Computed values

We ran DFT (r2SCAN) on the (11-1) surface of AgGaTeSe (Cc) and found that its surface energy is 0.32 J/m2.

We ran Boltzmann equation in r2SCAN on the barium tantalum oxide BaTa2O6 (P-31m) and found that its share of the lattice thermal conductivity that is tunnelling between modes at 300 K by the Boltzmann equation in r2SCAN is 8.34 %, its ratio of the best direction's lattice thermal conductivity to the worst's at 300 K by the Boltzmann equation in r2SCAN is 2.08, its lattice thermal conductivity in its worst direction at 300 K by the Boltzmann equation in r2SCAN is 1.81 W/(m K), its mean width of the phonons, as a share of their frequency, at 300 K by the Boltzmann equation in r2SCAN is 2.92 % and its mean lattice thermal conductivity in r2SCAN at 300 K is 3.12 W/(m K).

We ran DFT (r2SCAN) on intermetallic MnPt7 (Fm-3m) and found that its largest atomic moment is 4.20 μB, its magnetisation is 0.00 T, its size of the spin polarisation at Fermi level is 0.00 % and its lead of parallel spins over the best other order is -46 meV per magnetic atom.

When intermetallic Y2CoRu3 (R-3m) is calculated with DFT (r2SCAN), the density is 8.72 g/cm³, the energy above competing phases is 12 meV/atom, the cohesive energy is 5.57 eV/atom and the states at Fermi level is 0.66 per eV per atom.

When Ca2In2SeS4 (P-3m1) is calculated with r2SCAN+rVV10, the volume is 25.6 Å³/atom.

We ran r2SCANh on Ge3P4 (P-43m) and found that its electronic permittivity is 12.48, its lowest optical vibration at Γ is 109 cm⁻¹ and its highest vibration at Γ, with the longitudinal shift is 397 cm⁻¹.

We ran Boltzmann equation in r2SCAN on AlGeO3 (P-31m) (temperature: 300, grain: 5) and found that its mean lattice thermal conductivity at 300 K by the Boltzmann equation in r2SCAN is 44.69 W/(m K), its lattice thermal conductivity in its worst direction at 300 K by the Boltzmann equation in r2SCAN is 32.87 W/(m K), its ratio of the best direction's lattice thermal conductivity to the worst's at 300 K by the Boltzmann equation in r2SCAN is 1.54, its mean width of the phonons, as a share of their frequency, at 300 K by the Boltzmann equation in r2SCAN is 0.60 %, its share of the lattice thermal conductivity that is tunnelling between modes at 300 K by the Boltzmann equation in r2SCAN is 1.00 % and its mean lattice thermal conductivity in grains of 5 nm at 300 K by the Boltzmann equation in r2SCAN is 3.84 W/(m K).

When intermetallic KPd2Pb (P6_3/mmc) is calculated with DFT (r2SCAN), the formation energy is -0.24 eV/atom.

When Rb2Sb4S7 (P-1) is calculated with HSE06+D3, the formation energy is -0.62 eV/atom.

We ran r2SCAN, with independent particles on intermetallic Mn4Al11 (P-1) (gap: HSE06, wavelength: 365, period: 100, width: 30, height: 150) and found that its film's refractive index n at 365 nm is 3.52 and its film's extinction coefficient k at 365 nm is 3.12.

We ran r2SCAN+U on ahrensite (Fe2SiO4) and found that its calculated band gap is 2.54 eV.

When Ti3ON (Pm) is calculated with DFT (r2SCAN), the density is 4.92 g/cm³, the energy above competing phases is 155 meV/atom, the cohesive energy is 6.18 eV/atom and the states at Fermi level is 0.40 per eV per atom.

When the mercury beryllium selenide HgBeSe2 (I-42d) (temperature: 300, carriers: holes, doping: 19) is calculated with AMSET in r2SCAN with spin-orbit coupling, the mobility of holes at 300 K by AMSET is 19 cm²/(V s), the Seebeck coefficient with 10¹⁹ holes per cm³ at 300 K by AMSET is 281 μV/K and the peak power factor with holes at 300 K by AMSET is 15.3 μW/(cm K²).

We ran DFT (r2SCAN) on ZrOTe (P4/nmm) and found that its electronic permittivity by r2SCAN is 10.60.

We ran a model fitted to full electron-phonon transport (PBEsol, on bands fitted to HSE06's) on wurtzite BeO (P6_3mc) (carriers: electrons) and found that its best power factor with electrons, as a mean over directions, by a model fitted to full matrix elements is 29 μW/(cm K²).

When CrPSe2S2 (C2/m) is calculated with r2SCAN+rVV10, the shear modulus is 16 GPa and the Young's modulus is 41 GPa.